Computed values

amorphous Ga-Zn-O with Ga:Zn = 1:1, O atom (bonded to 2 Ga and 2 Zn; 3.68 Å from the defect) at interstitial H (charge -1; as a hydroxyl; nearest metals Ga at 2.4 Å, Zn at 2.5 Å, Zn at 2.5 Å, Ga at 2.8 Å and Ga at 3.0 Å)
functional: LAK on r2SCAN geometries
remark: such values missed their lab check; a learned potential made the glass; metals trap two of the electrons; the sign means little, as η is near 1
electric quadrupole coupling constant C_Q of the O-17 nucleus: -3.40 MHz

amorphous InGaZnO4 of low density (5.24 g/cm³), O atom (bonded to 3 Ga; 2.83 Å from the defect) at an O vacancy with one H 2.5 Å away (charge -1; as H on metal; the missing O was bonded to 1 In and 2 Zn; the metals nearest to the vacant site are Zn at 1.2 Å, In at 1.9 Å, Zn at 2.8 Å, Ga at 3.1 Å and Ga at 3.4 Å)
functional: LAK on r2SCAN geometries
remark: such values missed their lab check; a learned potential made the glass; metals trap two of the electrons, and in HSE06 such forms are almost never as stable as charge +1
electric quadrupole coupling constant C_Q of the O-17 nucleus: 4.96 MHz

amorphous Ga-Zn oxide (Ga:Zn = 2:1), O atom (bonded to 3 Ga at 1.89 to 1.97 Å), defect-free, quenched sample 5
functional: DFT (r2SCAN)
remark: such values missed their lab check; a learned potential made the glass
electric quadrupole coupling constant C_Q of the O-17 nucleus: 6.04 MHz
EFG tensor asymmetry: 0.13

amorphous In-Zn-O with In:Zn = 1:2, O atom (bonded to 1 In and 3 Zn; 2.99 Å from the defect) at an O vacancy holding two H (charge 0; as two H on metals; the missing O was bonded to 2 In and 1 Zn; nearest metals Zn at 1.8 Å, In at 1.9 Å, In at 2.4 Å, In at 3.1 Å and Zn at 3.6 Å)
functional: LAK on r2SCAN geometries
remark: such values missed their lab check; a learned potential made the glass
electric quadrupole coupling constant C_Q of the O-17 nucleus: 2.68 MHz